First-principles data

formula; space group; case; theory; result
tetragonal Sn₃Ge₅; P4̄m2; -0.75% isotropic strain within the (110) plane; HSE06; "energy relative to the unstrained cell 1.007 meV/atom; mean in-plane stress, positive in tension -0.804 GPa"
Cs2SnHgBr6; R-3; +2.4% biaxial strain in the (0001) plane; r2SCAN; "energy relative to the unstrained cell 4.245 meV/atom; mean in-plane stress, positive in tension 0.757 GPa"
monoclinic ZrTiTe₄; P2/m; uniaxial [001] strain of -1%; r2SCAN+D3(BJ); "energy relative to the unstrained cell 0.689 meV/atom; uniaxial stress, positive in tension -0.782 GPa"
tetragonal GaBP₂; P4̄m2; uniaxial [100] strain of -1.6%; r2SCAN; "energy relative to the unstrained cell 2.936 meV/atom; uniaxial stress, positive in tension -3.754 GPa"